Simulation summary

- ErLiS2 in R-3m, rhombohedral: PBEsol cell volume per atom 19.2 Å3/atom
- Sc4SnC2Se in P-6m2: AM05 average DOS within approximately ±0.4 eV of the Fermi level 0.264 states/eV per atom
- (110) F3In2 surface in C2/m, monoclinic, 8.2 Å thick: PET-OMAD-S (machine-learned potential) surface formation energy 0.20 J/m²
- Ge4Si6W5 in I4mm, tetragonal: optB86b-vdW (remark: doubtful: it includes the strain energy of another functional's geometry) formation energy -0.14 eV atom⁻¹
- Cd2Zn4S3Se3 in Pm, Sb substituting for Se (site 2 of 3), 1 in 6: MACE-MPA-0+D3(BJ) (machine-learned potential) substitution energy 2.10 eV
- HfTi2C3 in I4/mmm: r2SCAN+D3(BJ)+SOC average DOS within approximately ±0.4 eV of the Fermi level 0.132 states/eV per atom
- In8SSe4Te3 in P3m1, trigonal, neutral In vacancy defect (VIn) (site 4 of 8), simulation box of 48 atoms: r2SCAN+D3(BJ) (remark: doubtful) net spin magnetization integrated over the cell 0.458 μB, highest spin magnetic moment among all atomic sites 0.048 μB
- TaS2 in R-3m, Mg substituting for Ta, 1 in 8: r2SCAN+rVV10 cell length a 3.415 angstrom, c lattice constant 35.68 angstrom, mean distance between the dopant and its 6 nearest neighbours 2.496 angstrom, atomic volume change ΔΩ/Ω0 1.534 %
- (110) Bi2MgSn surface in I-42d, tetragonal, 14.2 Å thick: r2SCAN electron affinity 4.22 eV
- HfO7Si2Sn in C2, monoclinic, Ge replacing Si (GeSi), doped with 25% germanium: evGW0@r2SCAN (remark: doubtful: the cells may differ in a second way, such as a distortion that only some of them made, so their differences needn't come from the stated change) calculated maximum bandgap in the neighbourhood of the Fermi energy 5.014 eV, calculated HOMO-LUMO energy gap ΔEHL 5.014 eV
- (001) NbPRu surface in Pnma, orthorhombic, 10.7 Å thick: LDA (remark: doubtful: it includes the strain energy of another functional's geometry) surface formation energy 3.15 J/m²
- Au2I4RbTl in I222, orthorhombic: PBEsol (remark: doubtful: two programs disagree under PBEsol) orientationally averaged effective hole mass (harmonic average) 2.167 m_0
- (100) NiRh4Zn surface in C2/m, monoclinic, 13.0 Å thick: r2SCAN+rVV10 workfunction 5.10 eV
- Bi2Rh2Sr in P2_1/m, monoclinic: TM (remark: doubtful: it includes the strain energy of another functional's geometry) formation energy -0.40 eV atom⁻¹
- In3MgSr in F222, orthorhombic: LDA calculated VBM–CBM gap 0.00 eV
- CaSr2 in I4/mmm, tetragonal: AM05 (remark: doubtful) average electron speed at the Fermi level 3.095 10⁵ m/s
- Al3Cu2Ni3 in P-1, triclinic: PET-OMat-S (machine-learned potential) formation energy -0.40 eV atom⁻¹
- cotunnite HfO2, Cd replacing Hf (CdHf), sublattice concentration 1/8: TASK net spin magnetization integrated over the cell 1.996 μB, highest spin magnetic moment among all atomic sites 0.389 μB
- Ag2Al7Y3 in C2/m, monoclinic, Sn replacing Al (SnAl) (6-fold site), sublattice concentration 1/21: HSE06 (remark: doubtful: it includes the strain energy of another functional's geometry) substitution energy 0.38 eV
- α-Cr2Ti, Y replacing Cr (YCr), sublattice concentration 1/16: HSE06 average DOS within approximately ±0.4 eV of the Fermi level 0.527 states/eV per atom
- beta-W-type InNb3, Pb replacing In (PbIn), sublattice concentration 1/8: WC average DOS within approximately ±0.4 eV of the Fermi level 1.328 states/eV per atom
- (111) In2NSc6 surface in Fm-3m, cubic, 10.3 Å thick: r2SCAN average DOS within approximately ±0.2 eV of the Fermi level 1.110 states/eV per atom
- CrFe3Nb2 in P6_3/mmc, hexagonal: PBEsol+DMFT calculated VBM–CBM gap 0.00 eV
- MoO6W in Pm, monoclinic, nanosheet, number of layers: 2: r2SCAN (remark: doubtful) IP 8.10 eV
- infinite-layer CaCuO2, W replacing Ca (WCa), doped with 12.5% tungsten: r2SCAN cell length a 3.861 angstrom, c lattice constant 3.101 angstrom, mean distance between the dopant and its 8 nearest neighbours 2.154 angstrom, atomic volume change ΔΩ/Ω0 -0.566 %
- Ag3Cu3Sc4 in Amm2, orthorhombic: MACE-MPA-0 (machine-learned potential) Hill shear modulus 35.99 GPa, Young's modulus (Voigt–Reuss–Hill average) 94.13 GPa, highest Γ-point phonon frequency of the simulation cell 205.8 1/cm, ΔE_mix vs. I4/mmm Sc2Ag3 and I4/mmm Sc2Cu3 32.07 meV atom⁻¹, Poisson's ratio (Voigt–Reuss–Hill average) 0.308, vL (polycrystal) 4.492 km/s
- RuTaTi4 in C2/m, monoclinic: r2SCAN-L (remark: doubtful: it includes the strain energy of another functional's geometry) formation energy -0.24 eV atom⁻¹
- (10-11) Ag2Mg6Pt surface in P-3m1, trigonal, 11.0 Å thick: WC (remark: doubtful: it includes the strain energy of another functional's geometry) surface formation energy 1.11 J/m²
- (11-20) Ba2CuNi surface in R3m, rhombohedral, 6.4 Å thick: LDA average DOS within approximately ±0.2 eV of the Fermi level 0.633 states/eV per atom
- GeHf3 in P1, triclinic, Ga replacing Ge (GaGe), sublattice concentration 1/8: HSE06 (remark: doubtful: it includes the strain energy of another functional's geometry) substitution energy 0.94 eV
- (10-10) Al3CuLa3Pd2 surface in P-62m, hexagonal, 6.3 Å thick: r2SCAN workfunction 2.45 eV
- Sr2HfTiO6 in C2/m, Zr substituting for Ti, 1 in 4: PBEsol substitution energy -0.45 eV